DFT results

Calculations on Ni3PdO4 (Fmmm) with r²SCAN yield a mass density of 6.919 g/cc, a mean nearest-neighbour distance of 1.889 Å, a unit-cell parameter a of 5.572 Å, a length of lattice vector b of 5.892 Å, a c of 10.13 Å and an average bond length from Pd to its 4 closest atoms of 2.021 Å.

With GGA-PBEsol, we obtain for TiTa3N4 (P-6m2, hexagonal) a mass density of 12.93 g/cc, a mean nearest-neighbour distance of 2.184 Å, a unit-cell parameter a of 2.901 Å, a c of 11.40 Å and an average Ta-site bond length (6 nearest neighbors) of 2.211 Å.

Calculations on KSrP (R-3m) with r²SCAN yield a mass density of 2.538 g/cc, a mean nearest-neighbour distance of 3.087 Å, a unit-cell parameter a of 5.327 Å, a c of 25.20 Å and an average K-site bond length (6 nearest neighbors) of 3.305 Å.

Calculations on Ag2SnSb (Fm-3m) with GGA-PBEsol yield a mass density of 8.779 g/cc, a mean nearest-neighbour distance of 3.037 Å, a unit-cell parameter a of 7.015 Å and an average Ag-site bond length (6 nearest neighbors) of 3.037 Å.

With r²SCAN, we obtain for Ti2W2C3 (C2/m, monoclinic) a mass density of 10.54 g/cc, a mean nearest-neighbour distance of 2.097 Å, a unit-cell parameter a of 10.06 Å, a length of lattice vector b of 3.038 Å, a c of 5.249 Å and a cell angle beta (conventional cell) of 101.2 degrees.

Calculations on PdPtSb (F-43m, cubic) with r²SCAN yield a mass density of 11.82 g/cc, a mean nearest-neighbour distance of 2.683 Å, a unit-cell parameter a of 6.195 Å and an average Pd-site bond length (4 nearest neighbors) of 2.683 Å.

With r²SCAN, we obtain for InGa2AlAsP3 (Cm) a mass density of 4.196 g/cc, a mean nearest-neighbour distance of 2.411 Å, a unit-cell parameter a of 7.936 Å, a length of lattice vector b of 7.948 Å, a c of 5.635 Å and a cell angle beta (conventional cell) of 90.12 degrees.

Calculations on CrPdFe2Ni2 (Imm2, orthorhombic) with r²SCAN (remark: not the ground state; doubtful: two programs disagree under PBEsol) yield a mass density of 8.382 g/cc, a mean nearest-neighbour distance of 2.467 Å, a unit-cell parameter a of 4.828 Å, a length of lattice vector b of 4.853 Å and an average bond length from Fe to its 6 closest atoms of 2.384 Å.

With r²SCAN, we obtain for PtGeSi (Imm2, orthorhombic) a mass density of 10.09 g/cc, a mean nearest-neighbour distance of 2.609 Å, a unit-cell parameter a of 2.752 Å, a length of lattice vector b of 3.191 Å, a c of 11.09 Å and an average Pt-site bond length (14 nearest neighbors) of 2.951 Å.

With r²SCAN, we obtain for Sn4N (Cmmm, orthorhombic) a mass density of 7.032 g/cc, a mean nearest-neighbour distance of 2.386 Å, a unit-cell parameter a of 8.266 Å, a length of lattice vector b of 8.442 Å, a c of 3.308 Å and an average Sn-site bond length (first coordination sphere) of 2.406 Å.

With rVV10, we obtain for CdSbP (P3m1, trigonal) a mass density of 5.904 g/cc, a mean nearest-neighbour distance of 2.786 Å, a unit-cell parameter a of 3.945 Å, a c of 5.533 Å and an average Cd-site bond length (12 nearest neighbors) of 3.494 Å.

Calculations on Ti2HfVGe2 (P-4m2, tetragonal) with r²SCAN yield a mass density of 7.837 g/cc, a mean nearest-neighbour distance of 2.624 Å, a unit-cell parameter a of 3.718 Å, a c of 7.209 Å and an average Hf-site bond length (8 nearest neighbors) of 2.679 Å.

Calculations on LiPdIn2 (Fm-3m, cubic) with GGA-PBEsol yield a mass density of 8.245 g/cc, a mean nearest-neighbour distance of 2.820 Å, a unit-cell parameter a of 6.513 Å and an average Pd-site bond length (8 nearest neighbors) of 2.820 Å.

Calculations on In2SbS (P4/mmm) with r²SCAN yield a mass density of 6.298 g/cc, a mean nearest-neighbour distance of 2.912 Å, a unit-cell parameter a of 4.166 Å, a c of 5.824 Å and an average S-site bond length (6 nearest neighbors) of 2.935 Å.

Calculations on TiIrGeSi (P4mm, tetragonal) with r²SCAN yield a mass density of 9.808 g/cc, a mean nearest-neighbour distance of 2.608 Å, a unit-cell parameter a of 2.901 Å, a c of 6.854 Å and an average Ti-site bond length (13 nearest neighbors) of 2.819 Å.

With HSE, we obtain for LaAg2GaS4 (I-4, tetragonal) a mass density of 4.508 g/cc, a mean nearest-neighbour distance of 2.424 Å, a unit-cell parameter a of 5.835 Å, a c of 11.96 Å and an average La-site bond length (4 nearest neighbors) of 2.757 Å.

With HSE, we obtain for ordered Cs0.5Rb1.5Te (P-4m2, tetragonal) a mass density of 3.287 g/cc, a mean nearest-neighbour distance of 3.742 Å, a unit-cell parameter a of 6.130 Å, a c of 8.666 Å and an average Te-site bond length (8 nearest neighbors) of 3.754 Å.

With r²SCAN, we obtain for Sc2HfN (Immm, orthorhombic) a mass density of 6.469 g/cc, a mean nearest-neighbour distance of 2.217 Å, a unit-cell parameter a of 3.303 Å, a length of lattice vector b of 4.379 Å, a c of 10.02 Å and an average Hf-site bond length (2 nearest neighbors) of 2.189 Å.

With r²SCAN, we obtain for AlB4P5 (R3m, rhombohedral) a mass density of 2.821 g/cc, a mean nearest-neighbour distance of 1.998 Å, a unit-cell parameter a of 3.318 Å, a c of 41.70 Å and an average P-site bond length (first coordination sphere) of 2.006 Å.

With GGA-PBEsol, we obtain for ordered Hf0.5Ti1.5Si (P-3m1, trigonal) a mass density of 6.775 g/cc, a mean nearest-neighbour distance of 2.615 Å, a unit-cell parameter a of 4.444 Å, a c of 5.420 Å and an average Si-site bond length (11 nearest neighbors) of 2.775 Å.

With r²SCAN, we obtain for BaTiO3 (R-3) a mass density of 5.383 g/cc, a mean nearest-neighbour distance of 2.048 Å, a unit-cell parameter a of 5.435 Å, a c of 16.87 Å and an average bond length from Ba to its 6 closest atoms of 2.707 Å. When BaTiO3 (P4mm) is measured, the density is 6.017 g/cm³ (theoretical (fully dense) density).

With r2SCAN+D3(BJ), we obtain for ordered Zr1.5Ti1.5Te2 (Amm2, orthorhombic) a mass density of 6.521 g/cc, a mean nearest-neighbour distance of 2.863 Å, a unit-cell parameter a of 5.106 Å, a length of lattice vector b of 5.106 Å, a c of 18.12 Å and an average bond length from Zr to its 10 closest atoms of 3.069 Å.

With r²SCAN, we obtain for Cr3C (Immm, orthorhombic) a mass density of 6.859 g/cc, a mean nearest-neighbour distance of 1.927 Å, a unit-cell parameter a of 2.681 Å, a length of lattice vector b of 3.931 Å, a c of 7.720 Å and an average Cr-site bond length (2 nearest neighbors) of 1.931 Å.

Calculations on BaSrPb2Sb2O (Imm2, orthorhombic) with HSE yield a mass density of 6.969 g/cc, a mean nearest-neighbour distance of 2.797 Å, a unit-cell parameter a of 4.842 Å, a length of lattice vector b of 5.080 Å, a c of 17.41 Å and an avg. NN distance (Sr) of 2.464 Å.